With r²SCAN+rVV10, we obtain for YSc7C6 in R3 an enthalpy of formation of -0.61 eV per atom.

Calculations on ordered GeSe0.8S0.2 in C2/m, No. 12 with r²SCAN yield an enthalpy of formation of -0.13 eV per atom.

With r²SCAN, we obtain for K2ZnSiSe4 in I-42m an enthalpy of formation of -1.05 eV per atom.

With r²SCAN+rVV10, we obtain for BaLa2O4 in Pnma an enthalpy of formation of -3.49 eV per atom.

With r²SCAN+D4, we obtain for LiHTeO4 in Pc an enthalpy of formation of -1.34 eV per atom.

Calculations on TaMo4 in I4/m, No. 87 with r²SCAN yield an enthalpy of formation of -0.11 eV per atom.

Calculations on InClF2 in Cmcm, No. 63 with r²SCAN+rVV10 yield an enthalpy of formation of -2.29 eV per atom.

With r²SCAN, we obtain for Ho4PtTl in F-43m, No. 216 an enthalpy of formation of -0.74 eV per atom.

Calculations on Al3VO6 in R-3, No. 148 with r²SCAN yield an enthalpy of formation of -3.13 eV per atom.

Calculations on GaTiV2N2 in P3m1, No. 156 with r²SCAN yield an enthalpy of formation of -1.08 eV per atom.

With r²SCAN+rVV10, we obtain for Ba13B66 in P4/mmm, No. 123 an enthalpy of formation of -0.48 eV per atom.

With r²SCAN, we obtain for TiRhSn in F-43m an enthalpy of formation of -0.63 eV per atom.